Computed values

Calculations on Ir on Si's site at the 30° Shockley partial in Si (Fd-3m) (Burgers vector 1/6⟨112⟩, line along ⟨110⟩, glide plane (111), core structure: glide set, with its core atoms paired along the line, one defect per 15.4 Å of line) with DFT (r2SCAN) (remark: this method missed its lab check) yield a binding energy to the dislocation (positive if they attract, Fermi level at mid-gap, charge -1 at the core and +1 in the bulk) of 0.50 eV, a binding energy to the dislocation (positive if they attract, charge +1) of 0.06 eV, a binding energy to the dislocation (positive if they attract, charge 0) of 0.40 eV and a binding energy to the dislocation (positive if they attract, charge -1) of 0.93 eV.